Compound  System  Functional  Wiberg bond order from Ce to the ligand's phosphoryl O  Lowest Ce–OH2 Wiberg bond index  Maximum cerium–water bond order (Wiberg)
[Ce(HPO₄)(H₂O)₈]+ in aqueous media  tricapped trigonal prismatic, doublet, ligand bound by 1 phosphoryl O, protonated at phosphoryl O; ligand, in any protonation state: phosphate  ωB97M-V/SMD//B3LYP-D4 with no outer waters  0.48  0.25  0.29